Calculated properties

r²SCAN+rVV10 predicts that wurtzite-structure GaN containing 16.7 at.% strontium and 16.7 at.% tin relative to total cations (cell relaxed to zero stress, single Ga32Sr8Sn8N48 SQS, all units switched together via the layered hexagonal phase) has an average relative displacement of anions and cations on polarization reversal of 1.298 Å and an effective charge per anion over the polarisation reversal path of -2.99 e.
r²SCAN+rVV10 gives polar orthorhombic (Pca21) ZrO2 with Ga on 12.5% of the cation sites and compensating vacancies on 3.12% of the O sites ((111) film at +2% biaxial strain, one quasi-random Zr28Ga4O62 cell, uniform polarization reversal with oxygen crossing the cation planes, through Pbcm) (remark: the polar phase is strongly distorted; includes an atom's hop to another site) an average relative displacement of anions and cations on polarization reversal of 0.913 Å and an effective charge per anion over the polarisation reversal path of -2.01 e.
r²SCAN+rVV10 gives aluminum-doped Hf0.25Zr0.75O2 in the polar Pca2_1 phase, Al on 6.25% of cation sites with compensating V_O on 1.56% of O sites (zero stress, one Zr23Hf7Al2O63 SQS supercell, coherent switching, oxygen moving across the cation planes, Pbcm pathway) an average relative displacement of anions and cations on polarization reversal of 0.776 Å and an effective charge per anion over the polarisation reversal path of -2.01 e.
r²SCAN+rVV10 gives polar orthorhombic (Pca21) ZrO2 with N on 3.12% of the anion sites and compensating vacancies on 1.56% of the O sites ((001) film at 0% biaxial strain, Zr32O61N2 cell, uniform polarization reversal with the polar and spacer layers swapping roles) an average relative displacement of anions and cations on polarization reversal of 0.546 Å and an effective charge per anion over the polarisation reversal path of -2.00 e.
r²SCAN+rVV10 predicts that polar orthorhombic (Pca21) ZrO2 with Ce on 12.5% of the cation sites ((111) film at 0% biaxial strain, one quasi-random Zr28Ce4O64 cell, uniform polarization reversal through the tetragonal structure) has an average relative displacement of anions and cations on polarization reversal of 0.531 Å and an effective charge per anion over the polarisation reversal path of -1.95 e.
r²SCAN+rVV10 gives polar orthorhombic (Pca21) Hf0.5Zr0.5O2 with Er on 6.25% of the cation sites and compensating vacancies on 1.56% of the O sites ((001) film at -2% biaxial strain, one quasi-random Hf15Zr15Er2O63 cell, uniform polarization reversal with oxygen crossing the cation planes, through Pbcm) an average relative displacement of anions and cations on polarization reversal of 0.698 Å and an effective charge per anion over the polarisation reversal path of -1.97 e.
r²SCAN+rVV10 gives wurtzite-structure GaN containing 16.7 at.% zinc and 16.7 at.% titanium relative to total cations (film orientation (0001), biaxial strain -2%, one Ga32Zn8Ti8N48 SQS, switching path: uniform, via layered hexagonal) an average relative displacement of anions and cations on polarization reversal of 1.345 Å and an effective charge per anion over the polarisation reversal path of -2.90 e.
r²SCAN+rVV10 predicts that the polar Pca2₁ phase of HfO2 with 3.12 cat.% Sr and 3.12 cat.% W (stress-free, one SQS (Hf30SrWO64), homogeneous switching, polar layers become spacers and spacers become polar) has an average relative displacement of anions and cations on polarization reversal of 0.568 Å and an effective charge per anion over the polarisation reversal path of -1.95 e.
r²SCAN+rVV10 gives the polar Pca2₁ phase of HfO2 with 6.25 cat.% Al and 6.25 cat.% Ta ((001) film, 0% biaxial strain, Hf28Al2Ta2O64 SQS cell, homogeneous polarization switching via the tetragonal phase) (remark: the tetragonal structure is distorted) an average relative displacement of anions and cations on polarization reversal of 0.513 Å and an effective charge per anion over the polarisation reversal path of -1.95 e.
r²SCAN+rVV10 gives lanthanum-doped ZrO2 in the polar Pca2_1 phase, La on 6.25% of cation sites with compensating V_O on 1.56% of O sites (film orientation (111), biaxial strain -3%, one Zr30La2O63 SQS, switching path: uniform, via Pbcm, oxygen through the cation planes) an average relative displacement of anions and cations on polarization reversal of 0.657 Å and an effective charge per anion over the polarisation reversal path of -2.02 e.
r²SCAN+rVV10 gives anion-doped polar o-Hf0.5Zr0.5O2 with 1.56% of the anion sites occupied by C and 1.56% of the O sites vacant as charge compensation (stress-free, one SQS (Hf16Zr16CO62), homogeneous switching, polar layers become spacers and spacers become polar) an average relative displacement of anions and cations on polarization reversal of 0.524 Å and an effective charge per anion over the polarisation reversal path of -1.99 e.
r²SCAN+rVV10 predicts that yttrium-doped HfO2 in the polar Pca2_1 phase, Y on 6.25% of cation sites with compensating V_O on 1.56% of O sites ((111) epitaxial film, biaxial strain of +2%, alloy modelled by one Hf30Y2O63 SQS, spatially uniform switching where the spacer layers turn polar and the polar layers turn into spacers) has an average relative displacement of anions and cations on polarization reversal of 0.480 Å and an effective charge per anion over the polarisation reversal path of -1.93 e.
r²SCAN+rVV10 predicts that barium-doped HfO2 in the polar Pca2_1 phase, Ba on 6.25% of cation sites with compensating V_O on 3.12% of O sites (film orientation (111), biaxial strain +2%, one Hf30Ba2O62 SQS, switching path: uniform, via Pbcm, oxygen through the cation planes) has an average relative displacement of anions and cations on polarization reversal of 0.763 Å and an effective charge per anion over the polarisation reversal path of -2.04 e.
r²SCAN+rVV10 gives Ca-doped wurtzite ZnO with Ca on 25% of cation sites (film orientation (0001), biaxial strain +3%, one Zn36Ca12O48 SQS, switching path: uniform, via layered hexagonal) an average relative displacement of anions and cations on polarization reversal of 0.813 Å and an effective charge per anion over the polarisation reversal path of -2.14 e.
r²SCAN+rVV10 predicts that the polar Pca2₁ phase of Hf0.5Zr0.5O2 with 12.5 cat.% Sc and 6.25 cat.% Mo (stress-free, one SQS (Hf13Zr13Sc4Mo2O64), homogeneous switching, polar layers become spacers and spacers become polar) has an average relative displacement of anions and cations on polarization reversal of 0.517 Å and an effective charge per anion over the polarisation reversal path of -1.95 e.
r²SCAN+rVV10 gives the noncentrosymmetric orthorhombic Pca2₁ polymorph of Hf0.5Zr0.5O2 ((011) epitaxial film, biaxial strain of 0%, alloy modelled by one Hf16Zr16O64 SQS, spatially uniform switching where the spacer layers turn polar and the polar layers turn into spacers) an average relative displacement of anions and cations on polarization reversal of 0.573 Å and an effective charge per anion over the polarisation reversal path of -1.96 e.